DFT results

When the Ni2LaGe2 (100) surface in I4/mmm (6.2 Å thick) is calculated with GGA-PBEsol, the work function is 3.9 eV.
We ran GGA-PBE on a bismuth dopant on a molybdenum site in a sheet of ordered W0.5Mo0.5S2 (with 16.7% bismuth) and found that its work function is 5.5 eV.